Ga<sub>3</sub>AlP<sub>2</sub>As<sub>2</sub> in Pm, #6, under biaxial strain of +0.8% in the (001) plane
functional: LDA
volume: 21.2 Å³/atom

zinc-blende beryllium monosulfide in F-43m, #216
functional: LDA
average ε<sub>∞</sub>: 5.388
direction-averaged n(0): 2.321
birefringence Δn (n<sub>e</sub> − n<sub>o</sub>): 0.000

La2ZnSiO6 in P4/mmm
functional: optB88-vdW
remark: doubtful: it includes the strain energy of another functional's geometry
ΔE<sub>f</sub>: -3.18 eV/atom

InGaScAlO<sub>6</sub> in Cm, #8, pressure: 7.5 GPa
functional: mBJ
calculated E<sub>gap</sub>: 4.91 eV